## ScAlCO (space group P63mc)
r²SCAN results
electronic dielectric constant: 7.02
phonon contribution to the static permittivity: 12.1
RI: 2.65
birefringence Δn: 0.400
sub-gap reflectivity R: 0.204
α_e: 7.39 Å³ per formula unit

## RbC4N5 (space group P21/c)
HSE results
electronic dielectric constant: 2.35
RI: 1.53
birefringence Δn: 0.237
sub-gap reflectivity R: 0.044
α_e: 12.8 Å³ per formula unit

## cubic K2Sn2O3
HSE results
electronic dielectric constant: 4.39
RI: 2.10
birefringence Δn: 0.000
sub-gap reflectivity R: 0.125
α_e: 18.5 Å³ per formula unit

## MgZnTe2 (space group P3m1)
r²SCAN and r²SCAN+rVV10 results
electronic dielectric constant: 6.29
phonon contribution to the static permittivity: 2.55
RI: 2.51
birefringence Δn: 0.036
sub-gap reflectivity R: 0.185
α_e: 18.7 Å³ per formula unit